First-principles data

α-cristobalite SiO2(101) with 4.9 single silanols per nm², etch step (*O)3SiF + HF(g) + NH3(g) → (*O)2SiF2 + *OH + NH3(g) (HF breaking the Si-O back bond, with NH3 as the proton's relay), 1.63 nm² cell by transition-state theory on HSE06-D3(BJ)//r2SCAN+rVV10 (remark: r2SCAN+rVV10 missed its lab check on barriers; the products lie above the transition state) => log10(k/s⁻¹) from the adsorbed state at 25 °C -8.0, log10(k/s⁻¹) from the adsorbed state at 250 °C 0.9, log10(k/s⁻¹) from the adsorbed state at 600 °C 5.6